Relaxed structures from a DFT study of these cases:
- bulk polar (Pca21) ZrO2; stress-free
- bulk tetragonal WSi2; stress-free
- a shorted capacitor of polar (Pca21) ZrO2 (001) between Si-ended WSi2(001) electrodes; 8 cation planes thick, tetragonal WSi2 strained to fit the film, abrupt single-domain model

They can include metastable forms, forms that only their symmetry keeps from distorting, and reference structures, such as a clean host or a free molecule. Many lattices were held, and may come from another functional. Learned potentials proposed many of the starting structures, and made any amorphous part.

A periodic stack of film and electrode (64 O, 30 Si, 15 W and 32 Zr atoms), relaxed in r2SCAN+rVV10 with its third lattice vector free:
141
Lattice="5.2694 5.0591 0 -5.2694 5.0591 0 0.0287 -0.3216 32.9285" pbc="T T T"
Zr -0.211 5.029 0.015
Zr 5.116 4.947 0.079
O 0.76 1.623 0.605
O -1.886 5.988 0.656
O 0.749 6.671 0.715
O 3.442 6.061 0.798
O 1.415 4.034 1.042
O -1.208 8.626 1.232
O -1.256 3.637 1.274
O -3.875 4.017 1.27
Zr 0.139 2.576 2.488
Zr 2.795 4.978 2.516
Zr -2.468 4.94 2.578
Zr 0.184 7.656 2.562
O -3.326 6.695 3.147
O -0.675 0.875 3.206
O -0.699 5.946 3.2
O 1.947 6.67 3.23
O 1.21 3.98 3.697
O -1.4 3.557 3.795
O -4.026 3.982 3.804
O -1.408 8.653 3.768
Zr 2.467 2.591 5.047
Zr -0.16 4.946 5.067
Zr 5.099 4.949 5.091
Zr 2.472 7.659 5.105
O 0.684 1.626 5.706
O -1.962 5.918 5.687
O 3.323 5.927 5.727
O 0.677 6.683 5.716
O -1.233 3.576 6.328
O -3.877 3.984 6.335
O 1.403 3.984 6.288
O -1.243 8.616 6.317
Zr 0.174 2.596 7.607
Zr 2.804 4.947 7.608
Zr -2.466 4.954 7.618
Zr 0.166 7.662 7.619
O -0.671 0.86 8.231
O -0.671 5.915 8.227
O -3.301 6.698 8.231
O 1.964 6.693 8.23
O 1.25 3.986 8.849
O -1.388 3.563 8.862
O -4.025 3.992 8.864
O -1.387 8.631 8.862
Zr -0.159 4.946 10.137
Zr 2.464 7.656 10.143
Zr 2.474 2.614 10.152
Zr 5.097 4.963 10.152
O 0.675 1.66 10.737
O -1.961 5.906 10.744
O 3.295 5.913 10.745
O 0.646 6.711 10.731
O -1.235 3.561 11.4
O -3.891 3.992 11.393
O 1.397 4.009 11.409
O -1.26 8.631 11.402
Zr -2.456 4.933 12.639
Zr 0.203 2.597 12.673
Zr 2.824 4.978 12.716
Zr 0.157 7.661 12.656
O -0.596 0.81 13.168
O -3.22 6.725 13.199
O 1.973 6.771 13.181
O -0.658 5.884 13.287
O -1.38 3.54 13.934
O -1.328 8.599 13.949
O -4.007 4.01 13.95
O 1.289 3.995 13.955
Zr 2.532 2.522 15.149
Zr -2.872 2.63 15.16
Zr -0.201 4.891 15.178
Zr 5.087 4.981 15.216
O 3.154 5.789 15.348
O 0.665 1.735 15.514
O 0.593 6.693 15.69
O -1.986 5.81 15.849
O -1.249 3.448 16.475
O -3.959 4.039 16.48
O -1.367 8.528 16.528
O 1.334 3.921 16.562
O -0.574 0.616 17.425
Zr 2.686 5.236 17.357
Zr 0.227 2.39 17.601
Zr 0.121 7.678 17.632
O 2.135 7.104 17.708
Zr -2.404 4.608 17.786
O -0.412 5.663 18.192
O -3.165 6.587 18.233
Si -1.175 2.874 19.879
Si 3.185 4.631 19.914
Si -0.211 5.622 19.884
Si -3.119 6.818 19.916
Si 0.979 8.998 19.899
W -0.058 0.781 21.232
W 0.974 3.747 21.162
W -2.203 4.776 21.199
W 2.056 6.77 21.204
W -1.06 7.767 21.162
Si -1.144 2.76 22.444
Si 3.119 4.774 22.426
Si 0.988 8.809 22.434
Si 2.056 1.739 22.478
Si -0.056 5.769 22.461
Si 2.048 6.793 23.739
Si -1.111 7.804 23.748
Si -0.059 0.715 23.75
Si 0.995 3.761 23.754
Si -2.172 4.774 23.766
W -1.11 2.744 25.048
W -0.054 5.779 25.046
W 0.985 8.817 25.039
W 2.042 1.744 25.054
W 3.101 4.765 25.055
Si -0.058 0.722 26.337
Si 0.993 3.764 26.344
Si -2.167 4.777 26.327
Si 2.049 6.779 26.342
Si -1.127 7.799 26.349
Si -1.144 2.741 27.616
Si 0.979 8.762 27.6
Si 2.047 1.738 27.678
Si 3.112 4.772 27.687
Si -0.037 5.804 27.671
W -2.183 4.769 28.829
W -0.107 0.7 28.928
W 1.052 3.777 28.913
W 2.05 6.807 28.928
W -1.109 7.785 28.888
Si -0.951 2.812 30.127
Si -4.229 3.816 30.076
Si 1.9 1.662 30.279
Si -0.198 5.669 30.252
Si 3.001 4.76 30.388
O 2.404 6.157 31.166
O 3.554 3.838 31.71
O 1.161 8.657 31.714
O -1.141 3.1 31.753
Zr 2.546 2.281 32.913
Zr 2.52 7.344 32.915

A periodic stack of film and electrode (64 O, 30 Si, 15 W and 32 Zr atoms), relaxed in r2SCAN+rVV10 with its third lattice vector free:
141
Lattice="5.2694 5.0591 0 -5.2694 5.0591 0 -0.1528 0.0698 33.0414" pbc="T T T"
Zr 5.016 5.109 -0.003
Zr 2.403 2.704 0.072
Zr -0.262 5.168 0.094
Zr -2.844 2.839 0.187
O 0.642 1.747 0.688
O -1.945 6.118 0.73
O 3.332 6.187 0.763
O 0.691 6.812 0.767
O 1.302 4.166 1.135
O -3.952 4.21 1.331
O -1.271 8.794 1.258
O -1.351 3.78 1.379
Zr 2.727 5.148 2.548
Zr 0.075 2.748 2.579
Zr 0.092 7.843 2.613
Zr -2.543 5.126 2.666
O 1.875 1.825 3.206
O 1.892 6.87 3.236
O -0.767 1.05 3.257
O -0.768 6.124 3.257
O 3.786 3.767 3.815
O 1.149 4.173 3.77
O -1.467 3.741 3.873
O -4.105 4.163 3.861
Zr 2.39 2.784 5.117
Zr -0.239 5.127 5.137
Zr 5.015 5.131 5.148
Zr -2.877 2.778 5.159
O 0.598 1.816 5.743
O -2.047 6.095 5.732
O 3.235 6.101 5.775
O 0.596 6.872 5.755
O -1.321 3.751 6.391
O -3.961 4.168 6.388
O 1.317 4.167 6.355
O -1.327 8.795 6.371
Zr 0.091 2.777 7.668
Zr -2.549 5.13 7.676
Zr 2.723 5.128 7.671
Zr 0.087 7.842 7.676
O -0.748 1.032 8.274
O -0.747 6.088 8.265
O -3.379 6.882 8.27
O 1.885 6.878 8.274
O -1.467 3.738 8.919
O 3.804 3.744 8.915
O -4.104 4.172 8.918
O 1.171 4.166 8.908
Zr -2.888 2.774 10.199
Zr 2.39 2.787 10.208
Zr -0.242 5.12 10.194
Zr 5.011 5.137 10.209
O 0.587 1.84 10.776
O -2.05 6.073 10.78
O 3.206 6.081 10.781
O 0.559 6.892 10.769
O -3.979 4.169 11.444
O -1.323 3.731 11.452
O 1.308 4.185 11.461
O -1.348 8.802 11.454
Zr 0.119 2.77 12.726
Zr -2.539 5.103 12.692
Zr 0.074 7.834 12.708
Zr 2.738 5.152 12.768
O -0.677 0.977 13.201
O -3.299 6.904 13.232
O 1.895 6.952 13.215
O -0.735 6.05 13.316
O -1.46 3.711 13.983
O -4.087 4.187 13.998
O 1.208 4.171 14.001
O -1.409 8.771 13.997
Zr 2.446 2.697 15.195
Zr -2.957 2.804 15.21
Zr -0.284 5.067 15.225
Zr 5.002 5.157 15.261
O 3.064 5.958 15.382
O 0.576 1.915 15.542
O 0.501 6.876 15.717
O -2.076 5.978 15.871
O -1.334 3.622 16.519
O -4.045 4.218 16.523
O 1.245 4.097 16.605
O -1.457 8.7 16.573
O -0.658 0.789 17.449
Zr 2.599 5.406 17.401
Zr 0.141 2.562 17.645
O 2.048 7.278 17.736
Zr 0.036 7.862 17.677
Zr -2.487 4.784 17.828
O -0.502 5.846 18.217
O -3.244 6.766 18.258
Si -1.256 3.053 19.915
Si 3.135 4.826 19.945
Si -0.289 5.802 19.91
Si -3.198 7.007 19.942
Si 0.896 9.185 19.936
W 0.899 3.931 21.176
W -2.283 4.966 21.228
W 1.978 6.96 21.236
W -1.135 7.952 21.194
W -0.132 0.967 21.267
Si -1.22 2.948 22.472
Si 3.035 4.958 22.451
Si -0.131 5.954 22.489
Si -3.283 6.986 22.509
Si 0.917 8.995 22.469
Si -0.13 0.899 23.769
Si 0.918 3.936 23.775
Si -2.245 4.959 23.793
Si 1.973 6.978 23.758
Si -1.185 7.987 23.775
W -1.186 2.936 25.067
W 2.993 4.939 25.065
W -0.11 5.967 25.069
W -3.282 6.968 25.111
W 0.926 9.009 25.101
Si -0.275 0.922 26.282
Si 0.905 3.931 26.384
Si -2.119 4.944 26.354
Si 1.999 6.968 26.379
Si -1.181 7.985 26.365
Si 0.892 8.895 27.605
Si -1.165 2.926 27.72
Si 3.045 4.924 27.707
Si -0.036 5.953 27.727
Si -3.222 7.048 27.658
O -4.03 5.519 28.208
W -1.172 7.953 28.886
W 0.945 3.883 28.961
W -2.078 5.013 28.968
W 1.972 7.014 28.963
W -0.49 0.995 29.329
Si -1.178 3.156 30.345
Si 2.912 4.734 30.324
Si 0.896 9.056 30.253
Si -0.022 5.917 30.398
Si 1.676 1.859 30.545
O 3.136 4.32 31.935
O 0.891 8.927 31.911
O -1.416 3.547 31.966
